KUSe2Cl (P21/m) by r2SCAN+rVV10 -> magnetisation μ0M 0.15 T, spin polarization ratio at the Fermi level 100 %
monoclinic GaCr₅Se₈ (C2/m) by r²SCAN -> magnetisation μ0M 0.58 T
orthorhombic FeNi₁₄Rh (Amm2) by r²SCAN -> magnetisation μ0M 0.94 T, spin polarization ratio at the Fermi level -72 %
tetragonal Ti₂MnCoPt₂Ga₂ (P4̄m2) by r²SCAN -> magnetisation μ0M 0.13 T, spin polarization ratio at the Fermi level -39 %
monoclinic Ca₂CeMoO₆ (P2₁/c) by r2SCAN+U -> magnetisation μ0M 0.17 T
Rb6ZnCoO5 (Cm) by r2SCAN+U -> magnetisation μ0M 0.12 T
Bi2NiMnO6 (P21/c) by r2SCAN+U -> magnetisation μ0M 0.50 T [measured: Bi2NiMnO6 (C2): saturation moment per atom = 0.4 μB (bulk)]
monoclinic Tl₂Mn₃S₆ (C2/m) by r²SCAN -> magnetisation μ0M 0.53 T, spin polarization ratio at the Fermi level 100 %
KNpMoO6 (P-31c) by r²SCAN -> magnetisation μ0M 0.16 T, spin polarization ratio at the Fermi level 100 %
monoclinic BaCrWO₆ (C2) by r2SCAN+U -> magnetisation μ0M 0.18 T
triclinic KZrCl₁₄ (P1) by r2SCAN+rVV10 -> magnetisation μ0M 0.025 T
rhombohedral Li₂Ba₂TcO₆ (R3̄m) by r²SCAN -> magnetisation μ0M 0.081 T, spin polarization ratio at the Fermi level 100 %
rhombohedral CaMg₃Ni₈ (R3m) by r²SCAN -> magnetisation μ0M 0.18 T, spin polarization ratio at the Fermi level -41 %
tetragonal FeZn (I4/mmm) by r²SCAN -> magnetisation μ0M 1.15 T, spin polarization ratio at the Fermi level -2 %
monoclinic PaPu₂F₁₂ (C2/m) by r2SCAN+U -> magnetisation μ0M 0.45 T, spin polarization ratio at the Fermi level 100 %
tetragonal Fe₃Pd₂ (P4/mmm) by r²SCAN -> magnetisation μ0M 1.71 T, spin polarization ratio at the Fermi level -63 %
rhombohedral CrF₃·9H₂O (R3) by r2SCAN+U+rVV10 -> magnetisation μ0M 0.13 T
triclinic LiRu₂(P₂O₇)₂ (P1̄) by r²SCAN -> magnetisation μ0M 0.14 T, spin polarization ratio at the Fermi level -100 %
orthorhombic Cs₂VSe₃ (Cmcm) by r2SCAN+rVV10 -> magnetisation μ0M 0.058 T
tetragonal MnNi₅Te (P4/mmm) by r²SCAN -> magnetisation μ0M 0.77 T, spin polarization ratio at the Fermi level -21 %
FePt3Zn2 (P4/mmm) by r²SCAN -> magnetisation μ0M 0.52 T, spin polarization ratio at the Fermi level -41 %
monoclinic Na₂MnUSe₄ (P2/m) by r²SCAN -> magnetisation μ0M 0.42 T
triclinic Cs₅V₂Cl₁₂ (P1̄) by r2SCAN+U+rVV10 -> magnetisation μ0M 0.050 T, spin polarization ratio at the Fermi level 100 %
Na2Ca3PaSe6 (C2/m) by r2SCAN+rVV10 -> magnetisation μ0M 0.038 T
LaCu2Ga (P63/mmc) by r²SCAN -> magnetisation μ0M 0.033 T, spin polarization ratio at the Fermi level 31 %
NaEu2Se3 (Immm) by r2SCAN+rVV10 -> magnetisation μ0M 0.94 T, spin polarization ratio at the Fermi level 100 %
cubic BaScO₃ (Pm3̄m) by r²SCAN -> magnetisation μ0M 0.16 T, spin polarization ratio at the Fermi level -100 %
cubic manganic fluoride (Pm3̄m) by r2SCAN+U -> magnetisation μ0M 0.83 T, spin polarization ratio at the Fermi level 100 %
monoclinic BaCa₃Pd (Cm) by r²SCAN -> magnetisation μ0M 0.025 T, spin polarization ratio at the Fermi level -8 %
orthorhombic Y₅Sc₅Si₆ (Amm2) by r²SCAN -> magnetisation μ0M 0.019 T, spin polarization ratio at the Fermi level 2 %
monoclinic ordered Cs₁.₅Na₀.₅UTe₃ (C2/m) by r2SCAN+rVV10 -> magnetisation μ0M 0.097 T, spin polarization ratio at the Fermi level 100 %
monoclinic TiV₂Se₆ (C2/m) by r2SCAN+rVV10 -> magnetisation μ0M 0.14 T, spin polarization ratio at the Fermi level 63 %